Computed values

HSE06 hybrid DFT gives MgCr2O4 (space group Fd-3m) (temperature: 600) (remark: without scattering by spins) a lattice thermal conductivity in its best direction at 600 K by the Boltzmann equation in HSE06 of 24.55 W/(m K), a mean lattice thermal conductivity with one isotope of each element at 600 K by the Boltzmann equation in HSE06 of 24.87 W/(m K), a lattice thermal conductivity along a at 600 K by the Boltzmann equation in HSE06 of 24.55 W/(m K), a lattice thermal conductivity along b at 600 K by the Boltzmann equation in HSE06 of 24.55 W/(m K) and a lattice thermal conductivity along c at 600 K by the Boltzmann equation in HSE06 of 24.55 W/(m K).